DFT results

HSE06-D3(BJ)//r2SCAN+rVV10 run on amorphous HfO2 with 6.7 OH per nm², reaction [C2H5O]* + Hf(NEtMe)4 → NEtMe* + [C2H5O]Hf(NEtMe)3 (Hf(NEtMe)4 = tetrakis(ethylmethylamido)hafnium) at a full inhibitor layer of ethanol (bound by EtOH + OH* → C2H5O* + H2O; 5.9 per nm²), 1.19 nm² cell (remark: not checked against measurements; one patch of a glass that a learned potential made) finished: ΔEr for forming the adsorbed products from the non-interacting reactants = -0.32 eV, ΔE_rxn (separated reactants → separated products) = 0.37 eV
rev-vdW-DF2//r2SCAN+rVV10 run on clean TiN(100) surface, inhibitor layer of tris(dimethylamino)(methyl)silane (bound by SiMe(NMe2)3 → SiC7H20N3* + ½ H2), cell footprint 1.78 nm² (remark: r2SCAN+rVV10 missed its lab check on layers' densities and losses; its electronic state is in doubt; this layer may not form) finished: differential adsorption reaction energy per molecule, 0 → 0.6 molecules/nm² (negative = exothermic) = -0.54 eV